Calculations on Bi2Cd9Mg6Se13 in Cm (pair in the far arrangement) with r2SCAN (remark: doubtful: the reference from which the result counts may be unsound) yield a pair interaction energy (negative = attractive) of 0.446 eV.

Calculations on CdTa5S12 in P-62m (dopants on nearby sites) with r2SCAN-L (remark: doubtful: it includes the strain energy of another functional's geometry) yield a pair interaction energy (negative = attractive) of 0.753 eV.

Calculations on ordered W2SnTe0.5S3.5Se2 in P1 (intermediate pair configuration) with HSE06 (remark: doubtful: it includes the strain energy of another functional's geometry) yield a pair interaction energy (negative = attractive) of 0.234 eV.

With MACE-MPA-0 (machine-learned potential), we obtain for ordered Hf0.25Zr0.75As0.125P0.875 in Fmm2 (dopants on nearby sites) a pair interaction energy (negative = attractive) of -0.063 eV.

With r2SCAN, we obtain for Sn5Cu10Te13I2 in Cm (intermediate pair configuration) a pair interaction energy (negative = attractive) of -0.644 eV.

Calculations on Ag4Cu2Al7In in Pm (close pair) with r2SCAN+SOC (remark: doubtful: it includes the strain energy of another functional's geometry) yield a pair interaction energy (negative = attractive) of -0.073 eV.

With PBEsol, we obtain for Mg7NaC12 in P-1 (pair in the far arrangement) a pair interaction energy (negative = attractive) of -0.220 eV.

Calculations on In2Sc2K4PO7 in Cm (dopants on nearby sites) with MS-B86bl (remark: doubtful: it includes the strain energy of another functional's geometry) yield a pair interaction energy (negative = attractive) of -2.179 eV.